DFT results

| formula | symmetry | system | method | remark | result |
|---|---|---|---|---|---|
| Cu2Al3 | I4/mmm | (101) surface, 8.2 Å film | DFT (LDA) | - | electronic density of states near the Fermi level (within about 0.2 eV) 0.379 states/eV per atom |
| hcp Cu (0001) | P6_3/mmc, No. 194 | t_film = 10.3 Å | MS2 | - | electronic density of states near the Fermi level (within about 0.2 eV) 0.356 states/eV per atom |
| TaW (100) | Cmmm, No. 65 | t_film = 9.7 Å | DFT-r2SCAN | - | electronic density of states near the Fermi level (within about 0.2 eV) 1.158 states/eV per atom |
| RuCuAl4 (101) | P4/mmm, No. 123 | t_film = 13.4 Å | DFT-PBEsol | doubtful | electronic density of states near the Fermi level (within about 0.2 eV) 0.426 states/eV per atom |
| fcc Ru (001) | - | t_film = 7.5 Å | DFT-r2SCAN | - | electronic density of states near the Fermi level (within about 0.2 eV) 1.326 states/eV per atom |
| CoNiSi4 (101) | P4/mmm, No. 123 | t_film = 6.2 Å | DFT-PBE | doubtful | electronic density of states near the Fermi level (within about 0.2 eV) 0.223 states/eV per atom |
| TiCd (100) | P4/nmm, No. 129 | t_film = 10.0 Å | WC | - | electronic density of states near the Fermi level (within about 0.2 eV) 0.981 states/eV per atom |
| TaNb3N4 (100) | Imm2, No. 44 | t_film = 7.3 Å | DFT-PBEsol | - | electronic density of states near the Fermi level (within about 0.2 eV) 0.547 states/eV per atom |
| MnFeCoNi | Pmm2 | - | r2SCAN+rVV10 | - | electronic density of states near the Fermi level (within about 0.2 eV) 0.730 states/eV per atom; mean Fermi velocity ⟨vF⟩ 3.329 10⁵ m/s; spin polarization around the Fermi energy -49.15 %; maximum spin magnetic moment on a single atom 3.254 μB |
| Cu3SbSe4 | I-42m | - | WC | - | electronic density of states near the Fermi level (within about 0.2 eV) 0.310 states/eV per atom |
| TiSi | Cmmm, No. 65 | - | DFT-r2SCAN | - | electronic density of states near the Fermi level (within about 0.2 eV) 0.548 states/eV per atom |
| NbCd3 (111) | Pm-3m, No. 221 | t_film = 9.8 Å | DFT-r2SCAN | - | electronic density of states near the Fermi level (within about 0.2 eV) 0.867 states/eV per atom |